Simulation summary

crystal & symmetry & method & result & experiment \\
\hline
Mg₄Li₆O₇ & R3̄m, #166 & r²SCAN & mass per unit volume 2.88 g cm⁻³; formation energy ΔE_cp relative to the most competing phases 29 meV atom⁻¹; energy of cohesion 4.55 eV/atom & - \\
ordered Cs₀.₅K₀.₅ & Cmcm, #63 & GGA-PBE & mass per unit volume 1.50 g cm⁻³; formation energy ΔE_cp relative to the most competing phases 14 meV atom⁻¹; energy of cohesion 0.78 eV/atom; density of states at the Fermi level 1.02 per eV per atom & - \\
TcTiPb₂O₆ & Imm2, #44 & r²SCAN & mass per unit volume 7.95 g cm⁻³; formation energy ΔE_cp relative to the most competing phases 73 meV atom⁻¹; energy of cohesion 5.31 eV/atom; density of states at the Fermi level 0.24 per eV per atom & - \\
Cs2ScAgC6 & Amm2 & GGA-PBEsol & mass per unit volume 3.44 g cm⁻³ & - \\
PbAgNd & P6₃mc, #186 & GGA-PBE & mass per unit volume 9.49 g cm⁻³; formation energy ΔE_cp relative to the most competing phases -69 meV atom⁻¹; density of states at the Fermi level 0.16 per eV per atom & - \\
FeCuBaSe₃ & Ama2, #40 & r²SCAN & mass per unit volume 5.45 g cm⁻³; formation energy ΔE_cp relative to the most competing phases 5 meV atom⁻¹; energy of cohesion 4.06 eV/atom & - \\
TiAlAc₂O₆ & Cmmm, #65 & r2SCAN+U & mass per unit volume 8.45 g cm⁻³; formation energy ΔE_cp relative to the most competing phases 17 meV atom⁻¹ & - \\
aluminium orthovanadate & I4₁md, #109 & r2SCAN+rVV10 & mass per unit volume 4.26 g cm⁻³; formation energy ΔE_cp relative to the most competing phases 65 meV atom⁻¹; energy of cohesion 6.17 eV/atom & - \\
PtPaGe & P6₃/mmc, #194 & r²SCAN & mass per unit volume 13.52 g cm⁻³; formation energy ΔE_cp relative to the most competing phases 25 meV atom⁻¹; energy of cohesion 6.25 eV/atom; density of states at the Fermi level 0.79 per eV per atom & - \\
alpha-diiron trioxide & - & r2SCAN+U & mass per unit volume 5.23 g cm⁻³; formation energy ΔE_cp relative to the most competing phases -110 meV atom⁻¹ & density 5240 kg/m³, or 5.24 g/cm³ (trigonal, 293 K) \\
RhTe₆Cl₃ & R3̄c, #167 & r2SCAN+rVV10 & mass per unit volume 5.78 g cm⁻³; formation energy ΔE_cp relative to the most competing phases 40 meV atom⁻¹; energy of cohesion 2.93 eV/atom & - \\
Cu₄NaAs₂ & R3̄m, #166 & r²SCAN & mass per unit volume 6.26 g cm⁻³; energy of cohesion 3.39 eV/atom; density of states at the Fermi level 0.28 per eV per atom & - \\
VTa₂C₂ & R3̄m, #166 & r²SCAN & mass per unit volume 12.22 g cm⁻³; formation energy ΔE_cp relative to the most competing phases 66 meV atom⁻¹; energy of cohesion 7.79 eV/atom; density of states at the Fermi level 0.32 per eV per atom & - \\
Mn3Ni4Al & Im-3m & r²SCAN & mass per unit volume 7.20 g cm⁻³; energy of cohesion 4.36 eV/atom; density of states at the Fermi level 0.562 per eV per atom & - \\
Al₅Cu₂Ce & Immm, #71 & r²SCAN & mass per unit volume 4.85 g cm⁻³; formation energy ΔE_cp relative to the most competing phases -10 meV atom⁻¹; energy of cohesion 4.11 eV/atom; density of states at the Fermi level 0.27 per eV per atom & - \\
Pb₅I₂F₈ & R3m, #160 & r2SCAN+rVV10 & mass per unit volume 8.03 g cm⁻³; formation energy ΔE_cp relative to the most competing phases 48 meV atom⁻¹; energy of cohesion 3.89 eV/atom & - \\